Simulation summary

- amorphous Al54Hf46 oxynitride with 21% N: DFT-r2SCAN (remark: a learned potential made the glass) static dielectric constant ε0 14.9
- a-Si₀.₇₅Sr₀.₂₅OxNy (N/(N+O) = 0.19): DFT-r2SCAN (remark: a learned potential made the glass) static dielectric constant ε0 7.51
- a-Al₂O₃-La₂O₃-SiO₂-HfO₂ (31.2 mol% SiO₂, 15.6 mol% La₂O₃ and 12.5 mol% HfO₂, balance Al₂O₃): DFT-r2SCAN (remark: a learned potential made the glass) static dielectric constant ε0 10.6
- amorphous Hf61Zr20Si19 oxynitride with 26% N: DFT-r2SCAN (remark: a learned potential made the glass) static dielectric constant ε0 18.7
- amorphous Sn51Al24Si14Ga11 oxide: DFT-r2SCAN (remark: a learned potential made the glass) static dielectric constant ε0 11.8
- amorphous Sc₂O₃-doped HfO₂ (15.6 mol% Sc₂O₃): DFT-r2SCAN (remark: a learned potential made the glass) static dielectric constant ε0 19.2
- a-Al₂O₃-Nb₂O₅ (28 mol% Nb₂O₅, balance Al₂O₃): DFT-r2SCAN (remark: a learned potential made the glass) static dielectric constant ε0 12.2
- a-Si₀.₅₈B₀.₄₂OxNy (N/(N+O) = 0.36): DFT-r2SCAN (remark: a learned potential made the glass) static dielectric constant ε0 4.73
- amorphous Al75Ba25 oxide: DFT-r2SCAN (remark: a learned potential made the glass) static dielectric constant ε0 10.2
- a-Nb₂O₅-GeO₂-La₂O₃-TiO₂ (34.1 mol% GeO₂, 17.8 mol% TiO₂ and 11.9 mol% La₂O₃, balance Nb₂O₅): DFT-r2SCAN (remark: a learned potential made the glass) static dielectric constant ε0 18.9
- a-Al₂O₃-ZrO₂-SiO₂-HfO₂ (29.9 mol% Al₂O₃, 19.5 mol% SiO₂ and 11.7 mol% HfO₂, balance ZrO₂): DFT-r2SCAN (remark: a learned potential made the glass) static dielectric constant ε0 13.2
- amorphous Hf78Ta22 oxide: DFT-r2SCAN (remark: a learned potential made the glass) static dielectric constant ε0 19.1
- amorphous Zr61La24Si15 oxide: DFT-r2SCAN (remark: a learned potential made the glass) static dielectric constant ε0 19.3
- a-Ta₀.₈Nb₀.₁₃Ti₀.₀₇O₂.₄₆₅: DFT-r2SCAN (remark: a learned potential made the glass) static dielectric constant ε0 20.5
- amorphous Zn35In33Ga32 oxide: DFT-r2SCAN (remark: a learned potential made the glass) static dielectric constant ε0 13.5
- amorphous Si79Zr21 oxynitride with 77% N: DFT-r2SCAN (remark: a learned potential made the glass) static dielectric constant ε0 10.7
- amorphous Y50Nb22Al20La8 oxide: DFT-r2SCAN (remark: a learned potential made the glass) static dielectric constant ε0 20.6
- amorphous Zr52Al37Sc11 oxide: DFT-r2SCAN (remark: a learned potential made the glass) static dielectric constant ε0 17.9
- a-Nb₂O₅-HfO₂-Ta₂O₅ (43.5 mol% Nb₂O₅ and 9.2 mol% Ta₂O₅, balance HfO₂): DFT-r2SCAN (remark: a learned potential made the glass) static dielectric constant ε0 16.9
- a-Al₂O₃-TeO₂ (26.6 mol% Al₂O₃, balance TeO₂): DFT-r2SCAN (remark: a learned potential made the glass) static dielectric constant ε0 12.5
- a-Ge₀.₃Te₀.₂S₀.₅: DFT-r2SCAN (remark: a learned potential made the glass) static dielectric constant ε0 9.44
- a-Ta₂O₅-GeO₂-Nb₂O₅-TiO₂ (36.6 mol% GeO₂, 10.7 mol% TiO₂ and 5.3 mol% Nb₂O₅, balance Ta₂O₅): DFT-r2SCAN (remark: a learned potential made the glass) static dielectric constant ε0 17.1
- a-S₅₆Sb₄₄: DFT-r2SCAN (remark: a learned potential made the glass) static dielectric constant ε0 20.4
- a-As₂₀Ga₁₅Ge₉Te₅₆: DFT-r2SCAN (remark: a learned potential made the glass) static dielectric constant ε0 20.2